Computed values

Compound  Symmetry  System  Method  Calculated band gap [eV]
Ag2Ni3Ba  P6/mmm  on the lattice of BaPt3Ag2  HSE  0.0
InPt5As  P4/mmm  -  HSE  0.0
TaSi2C3  I-4m2  -  WC  0.0
AlIn4P4As  I-4m2  at 1 GPa  HSE  1.6
Ni3Li  Pm-3m  -  TM  0.0
cubic CaSiO3 perovskite  Pm-3m  -  r²SCAN  4.9
MgCsN3O6  R3  -  HSE  4.8
Mg3Zn3Se4Te2  P3m1  -  HSE  1.9